r2SCAN predicts that the (10-2) monoclinic B1 N3 Ti6 surface (space group P2_1/m) has a surface energy γ of 2.3 J/m^2. evGW0 gives Sr3MgGeN4 (space group Pnna) a calculated E_gap of 3.0 eV. r2SCAN predicts that orthorhombic Ag7 Cr8 Cu1 Hf8 S32 (space group Fmm2) has a net magnetization of 0.0 Bohr magnetons per atom. the study of doping limits (r2SCAN+rVV10, against HSE06's band edges) gives monoclinic F2 O2 Sr2 (space group C2/m) a p-type dopability limit above the valence band edge of 0.02 eV. r2SCAN gives triclinic Mn1 O48 Pb16 Zr15 (space group P1) (remark: the magnetic order is undecided) a net magnetization of 0.0 Bohr magnetons per atom. r2SCAN gives monoclinic F1 K1 O10 Si4 Sr2 (space group P2_1/c) a bulk modulus B0 of 59 GPa. r2SCAN predicts that cubic B6 Ni21 W2 (space group Fm-3m) has a formation energy of -0.2 eV atom⁻¹. HSE06 gives rhombohedral B2 Ca1 Ge1 O6 (space group R-3) a calculated smallest direct band-gap energy Eg,dir of 6.98 eV, a density ρ of 3.81 g/cm³ and an E_hull (compound itself excluded from the hull) of 16 meV per atom.